1. diffusion of the pair of substitutional B and a vacancy on Si sites along the Σ11 (113)[1-10] symmetric tilt grain boundary in fluorite CoSi2: RPBE (remark: not checked against measurements) segregation energy referenced to the identical defect in bulk CoSi2 (negative values favor segregation) -1.90 eV
2. diffusion of the interstitial O along the coincidence interface of Si-terminated CoSi2(111) with Si-terminated 3C-SiC(111), matched at 9:13 surface cells, rotated by 13.9°, SiC strained by 1.5% and 1.5%: RPBE (remark: the same calculation in r2SCAN missed its lab check; an idealized interface; some host atoms leave their sites in the lowest form) segregation energy referenced to the identical defect in bulk CoSi2 (negative values favor segregation) -1.96 eV